PET-MAD-S 1.6 (machine-learned potential) predicts that ordered K₀.₅Li₁.₅TlI₁.₅Br₁.₅ in Cm, #8 has a S-wave velocity of the polycrystalline material of 1.276 km/s and a Debye temperature (elastic) of 135.3 K.
DFT (PBEsol) predicts that Cs3LaLu2S6 in C2/m has a S-wave velocity of the polycrystalline material of 2.217 km/s and a Debye temperature (elastic) of 240.6 K.
MACE-MPA-0 (machine-learned potential) predicts that ordered Mg₀.₅Zn₀.₅SnO₃ in R3, #146 has a S-wave velocity of the polycrystalline material of 3.257 km/s and a Debye temperature (elastic) of 477.0 K.
MACE-MPA-0 (machine-learned potential) predicts that K₃RbSeS₄ in R3m, #160 has a S-wave velocity of the polycrystalline material of 1.693 km/s and a Debye temperature (elastic) of 175.6 K.
PET-MAD-S 1.6 (machine-learned potential) gives ordered Cs₀.₅K₀.₅RbZrF₆ in P3m1, #156 a S-wave velocity of the polycrystalline material of 1.862 km/s and a Debye temperature (elastic) of 238.0 K.
CHGNet 0.3.0 (machine-learned potential) predicts that Li₄Mn₃FeAs₄O₁₆ in Pm, #6 (remark: not the ground state) has a S-wave velocity of the polycrystalline material of 2.301 km/s and a Debye temperature (elastic) of 335.5 K.
PET-OMat-S (machine-learned potential) gives Si₄Ge₃C in P4̄3m, #215 a S-wave velocity of the polycrystalline material of 3.625 km/s and a Debye temperature (elastic) of 454.3 K.
DFT (PBE) gives Cs₄TlIn₃I₈ in P3̄m1, #164 a S-wave velocity of the polycrystalline material of 1.012 km/s and a Debye temperature (elastic) of 90.92 K.
SevenNet-0 (machine-learned potential) predicts that NbSb3O10 in Cm has a S-wave velocity of the polycrystalline material of 2.280 km/s and a Debye temperature (elastic) of 314.3 K.
DFT (PBEsol) predicts that Ca₆Ag₆SbAsP₄ in P6̄, #174 has a S-wave velocity of the polycrystalline material of 2.782 km/s and a Debye temperature (elastic) of 337.8 K.
PET-OMat-S (machine-learned potential) predicts that ordered MgSn₀.₅Si₀.₂₅Ge₀.₂₅N₂ in P1, #1 has a S-wave velocity of the polycrystalline material of 4.109 km/s and a Debye temperature (elastic) of 580.7 K.
PET-MAD-S 1.6+D3(BJ) (machine-learned potential) gives CuAg₃Br₄ in P4̄3m, #215 a S-wave velocity of the polycrystalline material of 0.708 km/s and a Debye temperature (elastic) of 79.63 K.
GFN1-xTB (tight binding) predicts that Al₆PAs₅ in Pm, #6 has a S-wave velocity of the polycrystalline material of 2.841 km/s and a Debye temperature (elastic) of 339.9 K.
Stillinger-Weber (force field) predicts that ordered ZnTe₀.₅Se₀.₂₅S₀.₂₅ in P4̄2m, #111 has a S-wave velocity of the polycrystalline material of 2.506 km/s and a Debye temperature (elastic) of 286.2 K.
MACE-MPA-0 (machine-learned potential) gives Ti₇CrCN₃ in C2, #5 a S-wave velocity of the polycrystalline material of 4.365 km/s and a Debye temperature (elastic) of 621.2 K.
DFT (PBEsol) predicts that Cs₂AgInBr₂Cl₄ in I4/mmm, #139 has a S-wave velocity of the polycrystalline material of 1.614 km/s and a Debye temperature (elastic) of 174.4 K.
GFN1-xTB (tight binding) predicts that ordered AlP₀.₂₅As₀.₇₅ in Amm2, #38 has a S-wave velocity of the polycrystalline material of 2.945 km/s and a Debye temperature (elastic) of 352.3 K.
PET-OMAD-S (machine-learned potential) gives LaY₃Al₈ in P4̄m2, #115 a S-wave velocity of the polycrystalline material of 3.428 km/s and a Debye temperature (elastic) of 414.2 K.
PET-MAD-S 1.6 (machine-learned potential) predicts that Sr2PdAu3Ge4 in C222 has a S-wave velocity of the polycrystalline material of 1.659 km/s and a Debye temperature (elastic) of 201.2 K.
DFT (PBEsol) gives ordered Al₀.₂₅In₀.₅Ga₀.₂₅P in Pm, #6 a S-wave velocity of the polycrystalline material of 3.062 km/s and a Debye temperature (elastic) of 358.9 K.
DFT (PBE) gives Lu₃ScAu₄Sn₄ in P4̄3m, #215 a S-wave velocity of the polycrystalline material of 1.998 km/s and a Debye temperature (elastic) of 229.4 K.
DFT (PBEsol) gives ordered KI₀.₂₅Br₀.₅Cl₀.₂₅ in I4/mmm, #139 a S-wave velocity of the polycrystalline material of 1.702 km/s and a Debye temperature (elastic) of 178.7 K.
SevenNet-l3i5 (machine-learned potential) predicts that YTiO₃ in R3c, #161 has a S-wave velocity of the polycrystalline material of 3.131 km/s and a Debye temperature (elastic) of 454.7 K.
MACE-MPA-0 (machine-learned potential) gives Fe₄Co₆MnPdNi₄ in Fmmm, #69 a S-wave velocity of the polycrystalline material of 3.038 km/s and a Debye temperature (elastic) of 444.9 K.